With r²SCAN + Boltzmann transport with a constant mean free path, we obtain for ZrOsGe [P-62m] (r2SCAN structure) (remark: not checked against measurements) a transverse Lorentz-force magnetoresistance Δρ/ρ (mean over three axes, B × MFP = 100 T nm) of 1.6 %, a transverse Lorentz-force magnetoresistance Δρ/ρ (mean over three axes, B × MFP = 1000 T nm) of 48 %, an orbital contribution to the longitudinal magnetoresistance at Bλ = 100 T nm, averaged over x, y and z of 0.58 % and an orbital contribution to the longitudinal magnetoresistance at Bλ = 1000 T nm, averaged over x, y and z of 11 %.
With r²SCAN+rVV10, we obtain for perovskite-phase LaGaO3 (stress-free, space group Pnma) (remark: not checked against measurements) an effective number of neighbours coordinating gallium of 6, a largest gallium shift from the ideal position of 0.00 angstrom and a largest oxygen shift from the ideal position of 0.39 angstrom.
With DFT-r2SCAN, we obtain for the Al_{Ga} defect in InGaZnO4 [P2/m, No. 10] (Ga and Zn ordered in rows, charge 0, Cs symmetry, local vibrational mode: the only one, mainly a stretch of O-Al) (remark: may lie within the host's longitudinal optical band) a fraction of the mode's kinetic energy on one O atom 1.80 Å from the defect Al atom of 0.41 and a mode kinetic energy fraction on the defect Al of 0.25.
Calculations on CaPtAs [I4_1md, No. 109] (r2SCAN structure) with LAK yield a Fermi velocity averaged over the Fermi surface of 4.98 ×10⁵ m/s.
Calculations on the gas-phase dissociative electron attachment e⁻ + NEt3 → NEt2⁻ + C2H5 (parent molecule: triethylamine) with r²SCAN-D4//ωB97X-D3(BJ) (remark: not checked against measurements) yield a thermochemical threshold at 0 K of 2.10 eV.
With transition-state theory on r²SCAN+rVV10, we obtain for the reaction O-H* + Hf(OiPr)4 → O-Hf(OiPr)3* + iPrOH (Hf(OiPr)4 = tetraisopropoxohafnium) on SiOCH, modeled as methylated amorphous SiO2 with 2.8 Si-CH3 and 1.4 OH per nm² (1.45 nm² cell, gas at 10 Pa) (remark: this method missed its lab check on sticking probabilities; one patch of a glass that a learned potential made; the slab may have a lower form) a log10 of net reaction events per site per second at 150 °C, disregarding competing reactions of 4.1, a log10 of net reaction events per site per second at 250 °C, disregarding competing reactions of 4.1, a log10 of net reaction events per site per second at 350 °C, disregarding competing reactions of 3.9 and a log10 of net reaction events per site per second at 450 °C, disregarding competing reactions of 3.2.
With LAK + Boltzmann transport with a constant relaxation time, we obtain for B2 ScPt (r2SCAN structure) (remark: the same calculation in r2SCAN missed its lab check on Hall coefficients for a constant mean free path; the lattice has imaginary phonons at 295 K in one or more functionals) an ordinary low-field Hall coefficient RH at 295 K (negative for electrons) of 0.108 ×10⁻¹⁰ m³/C.
Calculations on the (V_{O} + V_{O}) complex in ordered Hf0.5Zr0.5O2 [Pc, No. 7] (polar orthorhombic phase, Hf and Zr in alternate (001) planes, charge -2, on the O site with 2 Hf at 2.04 to 2.13 Å and 1 Zr at 2.17 Å and the O site with 2 Hf at 2.13 to 2.25 Å and 2 Zr at 2.13 to 2.26 Å, atom: O with 2 Hf at 2.06 to 2.15 Å and 2 Zr at 2.06 to 2.82 Å, 4.4 Å from the defect) with PBEsol ΔSCF on r²SCAN geometries (remark: such values missed their lab check) yield an O 1s XPS chemical shift vs. the equivalent site in the defect-free crystal of -0.62 eV and an O 1s core-level shift with respect to the site-averaged pristine bulk value of -0.40 eV.
With DFT-r2SCAN, we obtain for an O atom (neighbours Ga at 1.88 Å (which has 3 O), Ga at 1.91 Å (4 O), Zn at 2.11 Å (4 O); 2.83 Å from the defect) at an O vacancy holding one H (charge 0; as H on metal; the missing O was bonded to 1 Ga and 3 Zn; nearest metals Zn at 2.0 Å, Zn at 2.0 Å, Ga at 2.0 Å, Zn at 2.1 Å and Zn at 3.6 Å) in amorphous Ga-Zn-O with Ga:Zn = 1:1 (remark: not checked against measurements; a learned potential made the glass; this form is never the stable one in HSE06) an A_iso(¹⁷O) of -99.0 MHz, a ¹⁷O hyperfine tensor eigenvalue closest to zero of -81.0 MHz, a principal ¹⁷O HFCC (middle in magnitude) of -82.0 MHz and a ¹⁷O hyperfine principal value (largest in magnitude) of -134 MHz.
Calculations on a single gas-phase pair of neutral P and W atoms (lowest electronic state found, head-on collision, by centre-of-mass energy) with scalar-relativistic MP2 (remark: not checked against measurements) yield a closest-approach distance at 1000 eV of 0.571 angstrom.
Calculations on the gas-phase dissociation (CH2SiCl2)2⁻ → C2H3Cl4Si2⁻ (SMILES Cl[Si]1(Cl)[CH][Si](Cl)(Cl)C1) + H (parent molecule: 1,1,3,3-tetrachloro-1,3-disilacyclobutane) with ωB97M-V//ωB97X-D3(BJ) (remark: not checked against measurements) yield a D(0 K) of 1.53 eV.
Calculations on 2,2,6,6-tetramethyl-3,5-heptanedione (enol) adsorbed on a-Al2O3 with an OH site density of 7.2 sites/nm² (2.22 nm² cell, gas at 10 Pa) with transition-state theory on HSE06-D3(BJ)//r²SCAN+rVV10 (remark: not checked against measurements; one patch of a glass that a learned potential made; the slab has a lower form) yield a log10 of the equilibrium fractional coverage by the intact molecule at 250 °C, ignoring reactions of -1.8.
With HISS, we obtain for interstitial H near the interface of SiO2 with the polar 4H-SiC faces, (0001) and (000-1) (1.6 Å into the amorphous SiO2 from interface 1, the Si face, (0001), of 4H-SiC against SiO2, bonded to 1 O at charge +1, bonded to 1 Si at charge -1) (remark: one site in one model; one charge is only metastable; the H stays a proton, with its electrons on the stack's own atoms; the same calculation in HSE06 missed its lab check) a trap energy ET − EV for the +1/0 transition, with EV of 4H-SiC of 3.72 eV.
With DFT-r2SCAN, we obtain for hydrogen interstitial defect in amorphous In-Ga-Zn oxide of metal composition In:Ga:Zn = 1:3:2 (charge +1, as a hydroxyl whose O is bonded to Zn at 1.94 Å, Zn at 1.98 Å, Zn at 2.16 Å, with the next O 1.61 Å from H) (remark: a learned potential made the glass; this method's wavenumbers just missed their lab check) an ω(O-H), harmonic stretch of 3030 cm-1, an O–H bond length of 0.998 angstrom and a net Bader charge of H of 0.61 e.
Calculations on the (N_{Ge} + V_{Ge}) complex in Ge (net spin 0 μB at charge -1 and 1 μB at charge -2) with HISS (remark: the spin is unsure; such values missed their lab check) yield an emission linewidth at 0 K for electron capture by the -1 charge state of 0.09 eV and a spectral width of the emission at T = 0 K (h⁺ capture, initial q = -2) of 0.07 eV.
Calculations on an ordered monolayer of the sulfonic acid C18H38O3S (R-SO3H → RSO3* + ½ H2, R = octadecyl) on unmodified cobalt (0001) (3.81 molecules per nm², 1 per cell) with optB88-vdW on rev-vdW-DF2 geometries (remark: this kind of calculation missed its lab check; such changes were mostly too negative; noisy by about 0.05 eV) yield a work function change upon coating of -0.47 eV.
Calculations on the reaction Si-C + H2O → Si-OH + H-C of one molecule with one Si-C bond in hydrogenated amorphous SiC with 42 atomic percent hydrogen (simulated as Si40C44H60) (at one 1.9 Å bond picked for a low transition state, with the attacked Si bonded to 4 C, and the leaving C to 4 Si at angles of 86°, 121° and 122° to the bond) with transition-state theory on r²SCAN+rVV10 (remark: not checked against measurements; the glass is a bond-switching model; may be several orders of magnitude too high; no tunnelling or back reaction) yield an intrinsic rate constant at 25 °C with the molecule in place at the bond (log10 of the value in s⁻¹) of -9.6 and a common logarithm of the rate per bond in s⁻¹ at sorption equilibrium with 1 bar of gas at 25 °C of -12.4.
Calculations on tetragonal TaNi3 ((110) top surface, current along [1-11], single crystal with fully diffuse surfaces) with r²SCAN + a Boltzmann size-effect model (remark: not checked against measurements; its bulk resistivity comes from a calculation that missed its lab check) yield an electrical resistivity at T = 295 K for a square cross-section interconnect line with 5 nm width of 37.8 micro-ohm cm, an electrical resistivity at T = 295 K for a square cross-section interconnect line with 10 nm width of 24.3 micro-ohm cm and an electrical resistivity at T = 295 K for a square cross-section interconnect line with 20 nm width of 17.3 micro-ohm cm.
With RPBE//rev-vdW-DF2, we obtain for CHCHCHCHCHC adsorbed on the silicon-terminated (021) face of the C49 polymorph of TiSi2 (a axis shortest, b axis longest) (remark: the same calculation in rev-vdW-DF2 missed its lab check) a formation energy relative to CH4(g) and H2(g) of 8.29 eV.
With HSE06 on r²SCAN geometries, we obtain for a Zn atom (neighbours O at 1.90, 2.00, 2.07 and 2.07 Å; nearest metal In at 2.87 Å; 2.81 Å from the defect) at interstitial H (charge 0; as H on metal; nearest metals Zn at 1.9 Å, Zn at 2.8 Å, Zn at 3.0 Å, In at 3.0 Å and In at 3.1 Å) in amorphous In-Zn oxide (In:Zn = 5:1) (remark: a learned potential made the glass; the isotropic part lacks core polarization; this form is never the stable one in HSE06) an isotropic part of the ⁶⁷Zn hyperfine interaction of -6.6 MHz, a ⁶⁷Zn hyperfine tensor eigenvalue closest to zero of -6.4 MHz, a zinc-67 principal hyperfine parameter A of intermediate magnitude of -6.7 MHz and a zinc-67 principal hyperfine parameter A of largest magnitude of -6.8 MHz.
Calculations on the dissociation of adsorbed Mo(CH2CHCHCH2) into adsorbed Mo(CH2CHCCH2) and H on Mo(110) with harmonic transition-state theory on r²SCAN+rVV10//rev-vdW-DF2 (remark: the same calculation in rev-vdW-DF2 missed its lab check on barriers) yield a log10 of the forward rate coefficient in s⁻¹ at 200 °C of 4.6, a log10 of the forward rate coefficient in s⁻¹ at 300 °C of 6.3 and a log10 of the forward rate coefficient in s⁻¹ at 400 °C of 7.4.
Calculations on the (Sb_{Si} + H_{i}) complex in zinc blende Si0.5Ge0.5 [F-43m, No. 216] (an ordered alloy, net spin 0 μB at charge +2 and 1 μB at charge +1, in a metastable form at charge +1) with r²SCAN + one-dimensional multiphonon theory with HSE06 coupling (remark: one charge is never the lowest (negative U); the pair isn't bound at some charges; other routes probably dominate; such values missed their lab check badly, and real capture can be far faster) yield a σp(T = 300 K) for direct multiphonon capture of a hole at a defect of charge +1 of 2e-19 cm².
With DFT-r2SCAN, we obtain for wurtzite AlN with Zn on 8.33% of the cation sites and Si on 8.33% of the cation sites ((0001) film at 0% biaxial strain, one quasi-random Al40Zn4Si4N48 cell) (remark: the same calculation in r2SCAN+rVV10 missed its lab check) an ε∞ perpendicular to c of 4.31 and a high-frequency dielectric constant parallel to the c axis of 4.52.
Calculations on Pca21-phase Hf0.5Zr0.5O2 with aluminum on 6.25% of its cation sites, 1.56% of its O sites vacant to compensate and a further 3.12% vacant without compensation (stress-free, one quasi-random Hf15Zr15Al2O61 cell, uniform polarization reversal with the polar and spacer layers swapping roles) with DFT-r2SCAN (remark: not checked against measurements; an electronic state is unsure) yield an energy difference between the reversed and initial states at fixed dopant positions of 48.7 meV per formula unit and a c-axis spontaneous polarization, half the polarization change on switching of 42.8 μC cm⁻².
With rev-vdW-DF2, we obtain for an ordered monolayer of the thiol C12H26S (R-SH → RS* + ½ H2, R = dodecyl) on unmodified platinum (111) (3.75 molecules per nm², 1 per cell) (remark: this kind of calculation missed its lab check; such tilts were far too large) a θ_tilt of the chains (vs surface normal) of 48 degrees.
With HSE06 ΔSCF on r²SCAN+rVV10 geometries, we obtain for a surface Hf atom (bonded to 6 O, and to N of the adsorbate; 3.0 Å below the adsorbate-free surface's top heavy atom) beside intact adsorbed aniline on amorphous HfO2 with 6.7 OH per nm² (coverage 0.84 per nm²) (remark: its lab check passed, but had no case like this; one small patch, and a learned potential made the glass; less sure for a transition metal in a compound) a ΔBE(Hf 4f7/2) vs. the substrate peak of 0.33 eV.
With DD-PBE0 on HSE06 geometries, we obtain for the Si_{N} defect in AlN (charge 0, spin 1/2, about C1 symmetry, nucleus: Al with 3 N at 1.87 to 1.88 Å and 1 Si at 2.22 Å, 2.22 Å from the atom with the most spin) (remark: the isotropic part lacks core polarization) a ²⁷Al isotropic hyperfine coupling constant of -14.8 MHz and an axial part b of the aluminum-27 hyperfine interaction (A∥ = A_iso + 2b) of 1.16 MHz.
With r²SCAN+rVV10, we obtain for a regular Si-O bond near the interface of nitrided SiO2 on Si(001) (0.9 Å into the amorphous SiO2 from interface 1, total charge 0, reaction: among the atoms of Si-O + H2, a step that breaks H-H and forms Si-H and O-H) (remark: one path at one site in one model; a more direct path may be much lower; a higher saddle may be missing; not checked against measurements) an energy at the top of the minimum-energy path relative to the unreacted neutral site and isolated H2 of 2.82 eV.
With rev-vdW-DF2, we obtain for CH3CNCH2 adsorbed on Ni/Si-terminated NiSi(111) (remark: this method missed its lab check) a formation energy (gas-phase references: CH4, NH3, H2) of 2.49 eV.
With LAK, we obtain for Chevrel-phase Mo3Te4 (r2SCAN structure) a Sharvin conductance per unit area through the (0001) plane of 0.0507 ×10¹⁵ S/m², a Sharvin conductance per unit area through the (10-10) plane of 0.0775 ×10¹⁵ S/m², a Sharvin conductance per unit area through the (11-20) plane of 0.0762 ×10¹⁵ S/m² and a Sharvin conductance per unit area through the (10-11) plane of 0.0663 ×10¹⁵ S/m².
With r²SCAN on r²SCAN+rVV10 geometries, we obtain for a surface Ru atom (bonded to 9 Ru, and to C of the adsorbate; 1.2 Å below the adsorbate-free surface's top heavy atom; one of 2 alike) beside intact adsorbed MgCp2 on Ru(0001), with a quarter layer of O in hcp hollows (2×2) (coverage 0.99 per nm²) (remark: partly dissociated, with a bond stretched by over 18%) a net Bader charge of the ruthenium atom in the ground state of 0.03 e and a Bader charge on Ru in the core-hole state, including the charge of the hole of -0.24 e.
With scalar-relativistic MP2, we obtain for a single gas-phase pair of neutral Al and Ni atoms (lowest electronic state found, classical scattering by the repulsive part of the potential, by centre-of-mass energy) (remark: not checked against measurements; less sure, as one determinant describes the pair poorly; far from CCSD(T), as second order isn't enough) a diffusion cross section at 100 eV of 2.79 Å², a diffusion cross section at 300 eV of 1.70 Å², a diffusion cross section at 1000 eV of 0.826 Å² and a diffusion cross section at 3000 eV of 0.380 Å².